r2SCAN run on LaAgAuAl2 (I-4m2) finished: absorption of a small sphere in water (400 to 700 nm) = 28 μm²/μm³, absorption of a small sphere in water (700 to 1350 nm) = 5.9 μm²/μm³
r2SCAN run on YSc4Zn5 (P4/mmm) finished: elastic constant (C11) = 113 GPa, elastic constant (C12) = 61.2 GPa, elastic constant (C13) = 59.9 GPa, elastic constant (C33) = 119 GPa, elastic constant (C44) = 67.8 GPa, elastic constant (C66) = 70.1 GPa
r2SCAN run on Ag2ZnSiO4 (I-4) finished: electrons per atom (filled shells, O 2p) = 5.2, band centre from the valence band top (filled shells, O 2p) = -3.60 eV
r2SCAN run on Fe2NiRh5 (I4/mmm) finished: bulk modulus = 228 GPa
r2SCAN+rVV10 run on CdCN3H6I3 (Cc) finished: mean Bader charge (Cd) = 0.83 e, mean Bader charge (C) = 1.87 e, mean Bader charge (N) = -1.30 e, mean Bader charge (H) = 0.47 e, mean Bader charge (I) = -0.53 e
r2SCAN run on YFe5B2 (Immm) finished: elastic constant (C11) = 228 GPa, elastic constant (C12) = 116 GPa, elastic constant (C13) = 145 GPa, elastic constant (C22) = 330 GPa, elastic constant (C23) = 80.0 GPa, elastic constant (C33) = 279 GPa
r2SCAN run on ErPt4In (F-43m) finished: states at the Fermi level per eV per atom of its element (Er 5d) = 0.31, states at the Fermi level per eV per atom of its element (Pt 5d) = 0.46, states at the Fermi level per eV per atom of its element (In 5s) = 0.060, states at the Fermi level per eV per atom of its element (In 5p) = 0.62
r2SCAN run on Zr2Ni2Zn3 (C2/m) finished: unscreened plasma energy of free electrons = 3.74 eV, least unscreened plasma energy over polarisations = 2.95 eV, lowest plasmon = 14.74 eV, plasmonic quality −ε1/ε2 at 633 nm = 0.15, sunlight absorbed by an opaque piece = 42 %, daylight through a 10 nm film = 26 %